Calculated properties

hydroxylated α-cristobalite SiO₂(101) (single silanols, 4.9 OH/nm²), reaction O-SiH2(NHtBu)* + HCOOH → O-SiH2(O2CH)* + tBuNH2 (co-reactant's ligand exchange; following O-H* + SiH2(NHtBu)2 → O-SiH2(NHtBu)* + tBuNH2; the grafted Si is bonded to one O of the surface), simulation box cross-sectional area: 1.63 nm2 by r²SCAN+rVV10 (remark: the saddle covers only a later part of the step; charges from the smooth valence density) => Bader charge of the reacting Si atom at the transition state 2.93 e, Bader charge of the reacting N atom at the transition state -1.45 e, Bader charge of the reacting H atom at the transition state 0.55 e